{"compound": "perovskite BaTiO3 with 2 Y for Ba and 2 Al for Ti in 8 formula units", "system": "one quasi-random cell, stress-free, space group Cm, pseudocubic axes a ≤ b ≤ c", "method": "r2SCAN+rVV10", "remark": "not checked against measurements; the cell is polar, so this may be a frozen ferroelectric's response; includes local shifts around the defects", "ionic polarization calculated from formal charges [μC/cm²]": 24.5}
{"compound": "bare La2O3(0001) in its hexagonal polymorph", "system": "ordered monolayer of the carboxylic acid C19H38O2 (R-COOH → RCOO* + H*, R = octadecyl, H* on a surface anion)", "method": "r2SCAN+rVV10 on rev-vdW-DF2 geometries", "remark": "not checked against measurements; a small difference, which magnifies errors; at one density or more, includes a rearrangement of the surface", "ΔE per added molecule (2.99 → 3.74 molecules/nm², ΔE < 0 favorable) [eV]": -4.3, "ΔE per added molecule (3.74 → 4.99 molecules/nm², ΔE < 0 favorable) [eV]": -1.7}
{"compound": "rutile GeO2 (P42/mnm) with a 2.08% Zr fraction on the Ge sublattice (7.5×10²⁰ cm⁻³)", "system": "periodic array of neutral dopants, at the undoped r2SCAN lattice, no spin-orbit coupling", "method": "DFT-r2SCAN", "remark": "not checked against measurements", "dopant scattering strength for electrons 1.07 eV from the band edge at scattering vector 0.62 Å⁻¹, as rms matrix element times cell volume [eV Å³]": 12}
{"compound": "bare anatase TiO2(101)", "system": "ordered monolayer of the alcohol C10H5F17O (R-OH → RO* + H*, R = 1H,1H,2H,2H-perfluorodecyl, H* on a surface anion), 3.45 molecules per nm², 2 per cell", "method": "r2SCAN+rVV10 on rev-vdW-DF2 geometries", "remark": "this kind of calculation missed its lab check; such changes were mostly too negative; protons moved, so the layer isn't quite the equation's product", "work function change upon coating (vacuum level shift, no band bending) [eV]": -0.84}